r2SCAN+D3(BJ) run on HRhS2 [Pmn21, orthorhombic] finished: volume = 15.6 Å³ per atom
PBEsol run on Mg-La-Cu-Zn compound MgLaCuZn [F-43m, cubic], (110) face, t_film = 9.7 Å finished: density of states within about 0.2 eV of the Fermi level = 0.597 states/eV per atom
r²SCAN run on Ta-Nb-W compound TaNbW2 [F-43m, cubic], Zr_Nb center, sublattice concentration 1/8 finished: substitution energy = 0.74 eV
PET-OMat-S (machine-learned potential) run on W2Mo2Co [Cm], (010) surface, 9.4 Å film finished: surface energy = 2.95 J/m²
SevenNet-l3i5 (machine-learned potential) run on Rb2CaZn2Se4 (rubidium calcium zinc selenide) [C2/m, monoclinic] finished: formation energy = -1.19 eV per atom
HSE06 run on CdInAsS [R3m], (11-20) surface, 10.6 Å film finished: theoretical band gap = 1.76 eV
HSE12s run on In2Al2NP3(11-20) [P3m1, trigonal], t_film = 9.6 Å finished: electron affinity = 4.15 eV
HSE12 run on KAuC2 (potassium gold carbide) [P4/mmm, tetragonal], (110) face, t_film = 6.0 Å finished: theoretical band gap = 3.63 eV
PBEsol run on lanthanum disilicate [P43212, tetragonal] finished: mean electronic relative permittivity = 3.614, long-wavelength refractive index (mean over directions) = 1.901, birefringence (extraordinary less ordinary index) = -0.042 [lab value: La2Si2O7 (phase not stated): refractive index = 1.752 (at 589 nm, least principal value)]
r²SCAN run on Ga2AlN3 (gallium aluminum nitride) [Cc, monoclinic], Cd_Al center, sublattice concentration 1/6 finished: substitution energy = 6.18 eV
LDA run on Cu4MoWSe8 (copper molybdenum tungsten selenide) [I-4m2, tetragonal] finished: energy of mixing from Cu2MoSe4 and Cu2WSe4 in the P-42m structure = 0.109 meV/atom
r²SCAN run on TlF [Pmmn] (remark: doubtful: it relaxed to a cell whose proportions differ from the given one's by over 8%) finished: theoretical smallest direct gap = 3.606 eV
PBEsol run on Y-Co-Ga compound Y2CoGa2 [C2/m, monoclinic] finished: mean distance from Ga to its 3 nearest neighbours = 2.541 Å
r²SCAN run on low-temperature monoclinic bismuth(III) phosphate, Sb_P center, sublattice concentration 1/4 finished: lattice constant a = 6.675 Å, lattice constant b = 7.121 Å, lattice constant c = 8.014 Å, mean distance from the doped site to its 4 nearest neighbours = 1.900 Å, change in volume per atom = 7.950 %
r²SCAN run on K2LiScCl6 (potassium lithium scandium chloride) [I4/m, tetragonal], Cs_K center, sublattice concentration 1/10 finished: substitution energy = -0.16 eV
vdW-DF3-opt2 run on Ta-Zn compound Ta8Zn, film with its surfaces parallel to the (110) planes, thickness ≈ 14 Å finished: work function = 5.02 eV